Y on Al's site next to Zr on Al's site in wurtzite AlN (P63mc) (charge -1, spin 1, about Cs symmetry, nucleus: Zr with 5 N at 2.10 to 2.79 Å, part of the defect and with the most spin) was studied in HSE06 hybrid DFT (remark: hardly checked against measurements for such a metal; sensitive to the k-mesh; the orbital term is left out, and may be large; the isotropic part lacks core polarization), where its axial ⁹¹Zr hyperfine coupling b (A∥ = a + 2b) equals -7.13 MHz.

The band of the O-H stretch of weakly hydrogen-bonded OH bonded to Si (the higher in wavenumber of 2 such; one mode per cell) at the reacting site after the step Hf-O-H* + AlMe3 → Hf-O-AlMe2* + CH4 (earlier: HfCl4 binds at O-H and loses Cl as HCl, then H2O replaces the grafted group's Cl with OH, releasing HCl (three times)) on hydroxylated (101) face of α-cristobalite SiO2 with 4.9 OH nm⁻² present as single silanols (cell covering 1.6 square nanometres) was studied in r²SCAN+rVV10 (remark: such values missed their lab check in r2SCAN+rVV10; the product may have lower forms; rough for a hydrogen-bonded group), where its anharmonic wavenumber (Morse estimate) equals 3579 cm-1.